Q: What does r²SCAN give for LaRu<sub>2</sub>Sb<sub>2</sub> (P4/nmm)?
A: The average QTAIM atomic volume of La is 22.1 Å^3, the average QTAIM atomic volume of Ru is 21.0 Å^3 and the average QTAIM atomic volume of Sb is 22.0 Å^3.